Compound & Case & Functional & Remark & net charge on the attacked La by Bader partitioning [e] & Bader charge of the leaving oxygen [e] & Bader charge on the O atom of the molecule [e] & Bader charge on the transferred H atom [e] \\
\hline
LaAlO$_{3}$ glass & reaction La-O + CH3OH → La-OCH3 + H-O of one molecule with one La-O bond, barrier top at a typical 2.64 Å bond, attacked La 7-fold coordinated by O, leaving O bound to 2 Al and 1 La at 92° and 113° to the bond & r2SCAN+rVV10 & a learned potential made the glass; other bonds change too; the attacked bond doesn't fully break & 2.12 & -1.52 & -1.29 & 0.66 \\